Computed values

Task: estimate the r2SCAN+rVV10 result for ZB Zn0.67Mg0.33O containing yttrium dopants on 4.17% of cation sites and compensating cation vacancies at a site fraction of 2.08% (zero pressure, one Zn29Mg16Y2O48 SQS).
Answer: effective coordination number of O 3.9 and mean bond length at O sites 1.972 Å

Q: What does r2SCAN+rVV10 give for a parallel bilayer of WS2 on MoS2 in AbA CaC stacking (sites lettered from the bottom, anions in capitals, strained to a common lattice, doped by two symmetric gates, carriers at 300 K, atoms held fixed, steps are vacuum above minus below, each extrapolated to the plane midway between the outermost atoms) (remark: this method missed its lab check)?
A: The electrostatic potential step at p = 3×10¹³ cm⁻² is 124.1 mV, the electrostatic potential step at p = 1×10¹³ cm⁻² is 100.6 mV, the electrostatic potential step at p = 0.3×10¹³ cm⁻² is 90.2 mV, the potential step at zero carrier density is 85.3 mV, the potential jump when doped with 0.3×10¹³ e⁻/cm² is 115.5 mV and the potential jump when doped with 1×10¹³ e⁻/cm² is 185.7 mV.

Task: estimate the B2GP-PLYP-D3(BJ)//ωB97X-D3(BJ) result for the gas-phase dissociative electron attachment e⁻ + HNMe2 → NHMe + CH3⁻ (parent molecule: dimethylamine) (remark: not checked against measurements).
Answer: thermodynamic threshold (T = 0 K) 3.39 eV

Q: What does r2SCAN ΔSCF on r2SCAN+rVV10 geometries give for a C atom (bonded to 2 H, C and Ru; one of 2 alike) of gaseous tricarbonyl(2,3-dimethylbutadiene)ruthenium (Ru(dmbd)(CO)3) (in the isolated-molecule limit) (remark: its lab check passed, but lacked some of these elements)?
A: The EB(C 1s) (E_vac = 0, calibrated to one experimental line) is 289.83 eV, the C 1s chemical shift referenced to the carbon atom bonded to 4 H in the free CH4 molecule is -1.02 eV, the initial-state contribution to the carbon 1s chemical shift from carbon with 4 bonded hydrogen neighbours in CH4 vapour is 0.87 eV and the C 1s BE shift due to final-state effects, referenced to C with 4 bonded H neighbors in CH4 vapor is -1.89 eV.

Task: estimate the a mean-field microkinetic model on optB88-vdW//rev-vdW-DF2 (worse than guessing on published processes) result for thermal Ir ALD on Ir(111) with (EtCp)Ir(CHD) as the precursor and O3 as the co-reactant (doses: 10 Pa for 2 s then 100 Pa for 10 s, with 5 s purges, chd: 1,3-cyclohexadiene) (remark: this model missed its lab check; the model has no sink for the precursor's carbon, so any that stays limits growth; saturation is unsure, as dense layers rebuild the surface).
Answer: minimum ALD-window substrate temperature (50–400 °C scanned) 300 °C

Q: What does HSE06 on r2SCAN+rVV10 geometries give for tetragonal (P42/nmc) Hf0.5Zr0.5O2 (clamped to the polar phase's (101) plane at -2% biaxial strain, in its own lowest orientation, one quasi-random Hf16Zr16O64 cell) (remark: not checked against measurements)?
A: The calculated Eg is 5.96 eV.

Task: estimate the r2SCAN + transition-state theory with r2SCAN vibrations result for Mo5Si3 (I4/mcm) (0.2 at.% excess Si) (remark: this method missed its lab check on diffusion in compounds; a lower path may exist).
Answer: Ea of Mo net-transport diffusivity (not tracer) at 300 °C, ∥ c 2.60 eV, log10 D_Mo (cm²/s) at 100 °C, ∥ c, net transport, not tracer -38.1, log10 D_Mo (cm²/s) at 300 °C, ∥ c, net transport, not tracer -25.9, log10 D_Mo (cm²/s) at 400 °C, ∥ c, net transport, not tracer -22.5, c-axis diffusion prefactor D0 for net mass transport of Mo (non-tracer) 0.001 cm²/s and c-axis diffusion activation volume of Mo for net transport, not tracer diffusion 0.53 atomic volumes

Task: estimate the DFT-HSE06 result for chromium incorporated on the carbon sublattice in 3C-SiC (μi = μi(pure element) for every species) (remark: a hybrid suits this metal reservoir poorly; not checked against measurements).
Answer: formation energy with the Fermi level at midgap 5.79 eV, most stable charge state with the Fermi level at midgap 1 e, ΔEf(q = +3) with the Fermi energy at the VBM 3.79 eV, ΔEf(q = +2) with the Fermi energy at the VBM 4.05 eV, ΔEf(q = +1) with the Fermi energy at the VBM 4.68 eV and ΔEf(q = 0) with the Fermi energy at the VBM 6.86 eV

Task: estimate the DFT (LDA) result for the polar Pca2₁ phase of ZrO2 with 12.5 cat.% In and 12.5 cat.% Nb (stress-free, single Zr24In4Nb4O64 special quasirandom structure, collective polarization reversal through the Pbcm intermediate with oxygen crossing the cation planes) (remark: the same calculation in r2SCAN+rVV10 missed its lab check; real films switch at far lower fields).
Answer: theoretical intrinsic coercivity from the steepest slope of the polarization-reversal path, forward 15.1 MV/cm and backward intrinsic coercive field (maximum-slope estimate from the switching path) 13.5 MV/cm

Task: estimate the DFT-HSE06 result for Co substitutional at the S site of freestanding single-layer 2H-MoS2 (remark: a hybrid suits the metal reservoir poorly; a lower bound, as the guest's own compounds aren't counted; not checked against measurements).
Answer: neutral defect formation energy under Mo-rich conditions, with μ_Co referenced to hcp Co 1.85 eV and neutral defect formation energy under S-rich conditions, with μ_Co referenced to hcp Co 3.31 eV

Task: estimate the HSE06 on r2SCAN+rVV10 geometries result for antipolar orthorhombic (Pbca) ZrO2 with Y on 6.25% of the cation sites and compensating vacancies on 1.56% of the O sites (clamped to the polar phase's (111) plane at +2% biaxial strain, in its own lowest orientation, one quasi-random Zr30Y2O63 cell) (remark: not checked against measurements).
Answer: energy of the highest filled state with respect to the polar Pca2_1 film's, with the anions as the alignment reference -0.07 eV and conduction band minimum relative to that of the polar Pca21 film (aligned at the anions) 0.11 eV

Q: What does HSE06-D3(BJ)//r2SCAN+rVV10 give for the etch step *Zn + *OH + HBr(g) → *Zn-Br + H2O(g) (HBr turning OH into H2O) on hydroxylated wurtzite ZnO(0001), with 5.6 bridging OH per nm² (1.08 nm² surface cell) (remark: not checked against measurements; a better way to the gas may need less; no saddle was found; the polar slab has an unscreened field)?
A: The overall energy barrier (largest increase from any state to a subsequent one, including desorption) is 1.09 eV.

Task: estimate the DFT-HSE06 result for an interstitial cobalt atom in diamond cubic Si (charge +1, spin 1, about Td symmetry, nucleus: Si with 4 Si at 2.35 to 2.36 Å, 4.73 Å from the atom with the most spin, mean of 4 alike).
Answer: integrated spin magnetization in the atom's Voronoi volume -0.001 electrons

Task: estimate the HSE06 on r2SCAN geometries result for an H atom (neighbours Ga at 1.72 Å (which has 4 O), Ga at 1.85 Å (4 O); nearest O at 2.32 and 2.40 Å) at an O vacancy holding two H (charge +2; as one H on metal and a hydroxyl; the missing O was bonded to 4 Ga; nearest metals Ga at 1.8 Å, Ga at 2.0 Å, Ga at 2.2 Å, Ga at 2.2 Å and Ga at 3.3 Å) in amorphous In-Ga-O with In:Ga = 1:2 (remark: such values missed their lab check, which had only other elements; a learned potential made the glass).
Answer: ²H QCC (C_Q) -0.040 MHz and asymmetry parameter of the nuclear quadrupole interaction 0.59

Q: What does HISS give for a substitutional nitrogen impurity (N_O) in low-density (5.53 g cm⁻³) amorphous InGaZnO4 (O site, d(O–In) = 2.13, 2.16, 2.22, 2.34 Å in the pristine structure) (remark: a learned potential made the glass; not checked against measurements, and a related check on crystals missed; one site in one model)?
A: The reaction energy ΔE for V_O (charge 0) + ½N2 → filled site (charge -1) with EF at the conduction band minimum (negative if favourable) is -0.17 eV and the reaction energy ΔE for V_O (charge +2) + ½N2 → filled site (charge -1) with EF at the conduction band minimum (negative if favourable) is -2.04 eV.

Task: estimate the optB88-vdW on rev-vdW-DF2 geometries result for an ordered monolayer of the carboxylic acid C12H24O3 (R-COOH → RCOO* + H*, R = 11-hydroxyundecyl, H* on a surface anion) on adsorbate-free monoclinic HfO2(-111) surface (2.29 × 10¹⁴ molecules/cm², 1 per cell) (remark: not checked against measurements).
Answer: average reaction energy per adsorbate (uncoated surface and gas as reference, negative = favourable) -3.84 eV

Task: estimate the ωB97M-V/C-PCM//B3LYP-D4 result for the aqueous cleavage of the Al-O bond of [Al(OH)3-OSi(OH)3]⁻ (a cluster model of a silicate of Al) by water (hydrolysis pathway, in pure water, 3 extra water molecules treated explicitly) (remark: this method missed its lab check; the metal has fewer neighbors than in many solids, so may react far more easily than its film; the metal may hold too few waters; ωB97M-V's barriers on metals are below measured ones; forms with a further bridge, which can be much lower, were left out).
Answer: Gibbs free energy barrier at 25 °C (largest rise from the reactants or any preceding minimum) 70.0 kJ/mol and decadic logarithm of the Eyring–Polanyi rate per bond in s⁻¹ at 25 °C in neat water 0.5

Task: estimate the BEEF-vdW on rev-vdW-DF2 geometries result for an ordered monolayer of the phosphonic acid C11H25O4P (R-PO(OH)2 → RPO3H* + H*, R = 11-hydroxyundecyl, H* on a surface anion) on clean (111) facet of Cu2O (3.23 × 10¹⁴ molecules/cm², 1 per cell) (remark: this kind of calculation missed its lab check; such changes were mostly too negative; a non-stoichiometric surface may be more stable; includes a rearrangement of the surface).
Answer: ΔΦ (vacuum level shift, no band bending) -0.71 eV

Q: What does ωB97M-V//PBE0-D3(BJ) give for gaseous TiEt (remark: a ground state's spin is unsure)?
A: The energy of the doublet relative to the quartet is 17.0 kJ/mol.

Task: estimate the DFT-HSE06 result for an interstitial hydrogen atom in beta-Si3N4 (P6_3/m) (net magnetization 1 μB (q = 0), 0 μB (q = -1), metastable geometry for q = 0) (remark: one charge is never the lowest (negative U)).
Answer: ε(0/1−) − Ev 1.94 eV and Ec − ε(0/1−) 3.83 eV

Task: estimate the r2SCAN-D4//ωB97X-D3(BJ) result for the gas-phase dissociative ionization e⁻ + MoCl3(NMe2) → MoCl3⁺ + NMe2 + 2 e⁻ (remark: not checked against measurements).
Answer: thermodynamic threshold (T = 0 K) 11.63 eV

Q: What does r2SCAN+rVV10 give for bare TiN(100) following bromine adsorption, 2.8 × 10¹⁴ cm⁻² Br added (0.71 nm² surface cell)?
A: The initial mean Bader charge of surface Ti later bonded to 1 added Br is 1.84 e, the q_Ti from Bader analysis, averaged over surface Ti with 1 bonded added Br, after modification is 1.94 e, the average backbond length to N before the modification for surface Ti bound to 1 of the added Br (intact backbonds only) is 2.092 Å and the mean bond distance from surface Ti carrying 1 added Br to its back-bonded N neighbours, intact bonds, after modification is 2.148 Å.

Task: estimate the optB88-vdW//PBE0-D3(BJ) result for the gas-phase reaction Al(Me-amd)(CH3)2 → AlH(CH3)2 + CH3NC(CH3)NCH2 (Me-amd: N,N'-dimethylacetamidinate) (remark: the same calculation in ωB97M-V missed its lab check).
Answer: ΔH_rxn at 298 K 302.0 kJ/mol

Q: What does HSE06-D3(BJ)//r2SCAN+rVV10 give for the etch step (*Ge)(*GeCl)(*Si)SiCl + HCl(g) → (*GeCl)(*Si)SiCl2 + *GeH (HCl breaking the Si-Ge back bond) on Si0.5Ge0.5(100)(2×1) with one Cl per dimer atom (1.22 nm² surface cell) (remark: not checked against measurements; one random arrangement of the alloy)?
A: The E_ads of the reactant prior to reaction (more negative = stronger binding) is -0.17 eV and the ΔE from the separated reactants to the product is 0.28 eV.

Q: What does optB88-vdW//rev-vdW-DF2 give for the (111) face of orthorhombic Ni2Si (Pnma) (outer planes as cut: Ni/Ni/Ni/Ni at depths of 0.0/0.2/0.3/0.4 Å, axes: 5.0 × 3.7 × 7.0 Å) (remark: not checked against measurements)?
A: The electron work function is 4.99 eV.
In experiments on Ni2Si (Pnma), the work function is 4.9 eV.

Task: estimate the DFT-PBEsol result for perovskite LaAlO3 ((110) film at -2% biaxial strain, space group Imma, pseudocubic axes a ≤ b, single domain at 0 K and fixed strain) (remark: not checked against measurements).
Answer: min. principal dielectric constant (static) 22.3, median eigenvalue of the static permittivity tensor εs 24.1 and largest principal static dielectric constant 24.1

Task: estimate the DFT-PBEsol result for iridium incorporated on the tantalum sublattice in θ-TaN (P-6m2) (remark: not checked against measurements).
Answer: lowest principal value of the force dipole tensor (positive when it dilates the crystal) 2.2 eV, intermediate eigenvalue of the elastic dipole tensor (positive for lattice expansion) 2.2 eV and largest principal value of the elastic dipole tensor (positive for lattice expansion) 3.0 eV

Q: What does r2SCAN+rVV10 give for an Al(100) substrate with a pseudomorphic Re coating?
A: The pseudomorphic biaxial strain against an fcc (100) layer at unchanged atomic volume (positive if stretched) is 2.8 %.

Q: What does RPBE//rev-vdW-DF2 give for the CH2NC* + O* → CHNC* + OH* step on the (111) surface of Mo (remark: not checked against measurements)?
A: The reaction energy E_rxn, non-interacting separate adsorbates is 0.00 eV.

Task: estimate the r2SCAN+rVV10 result for one Ne atom in fluorinated silicate glass (SiOF) containing 7 at.% F (Si36F8O68 cell) (most favorable site in one cell, center to nearest glass atom 3.19 Å before insertion, shortest contact after insertion 3.19 Å for Ne–O, no thermal motion) (remark: the glass is a bond-switching model).
Answer: largest harmonic wavenumber of the guest species with the host immobilized 60 cm⁻¹ and 2nd highest guest harmonic frequency in the frozen-host approximation 40 cm⁻¹

Task: estimate the HSE06-D3//r2SCAN+rVV10 result for 1,3-dimethylimidazol-2-ylidene adsorbed on amorphous SiO2 with 4.1 OH per nm² (non-dissociative adsorption, θ = 0.69 nm⁻²) (remark: the same calculation in r2SCAN+rVV10 missed its lab check; one small patch, and a learned potential made the glass; the surface is metastable, as it has a lower form; at best metastable, as a reacted form is lower in r2SCAN+rVV10).
Answer: adsorption energy, negative when adsorption is favourable -1.29 eV

Task: estimate the optB86b-vdW on r2SCAN geometries result for Co on Mo's site in MoP (P-6m2) (rich limits set by the pure elements or spontaneous vacancies, ignoring other compounds) (remark: not checked against measurements).
Answer: E_sol(Co), Mo-rich, μ_Co = E_bulk(Co) 1.50 eV and E_sol(Co), P-rich, μ_Co = E_bulk(Co) 0.12 eV